1. hydroxylated α-cristobalite SiO$_{2}$(101) (4.9 OH/nm², single silanols), etch step (*O)3Ge(OH) + HF(g) → (*O)3GeF + H2O(g) (HF replacing OH; Ge in place of the reacting Si atom), cell area 1.63 nm²: HSE06-D3(BJ)//r2SCAN+rVV10 (remark: not checked against measurements) binding energy of the reactant to the surface (negative if bound) -0.62 eV, reaction energy ΔE$_{r}$ (free reactants → free products) -0.10 eV, energy of reaction from infinitely separated reactants to surface-bound products prior to desorption -0.77 eV, desorption energy E$_{des}$ of the volatile product 0.67 eV